Computed values

HSE06+D3(BJ) predicts that BiN9 in P-1 has a computed width of the largest electronic gap close to EF of 3.070 eV and a computed electronic gap between occupied and empty levels of 3.070 eV. PET-OMAD-S (machine-learned potential) predicts that a neutral germanium vacancy defect (site 2 of 5) in Ge5Si11 in P3m1, No. 156 (64-atom cell, Si-rich growth conditions) has a formation enthalpy of 2.6 eV.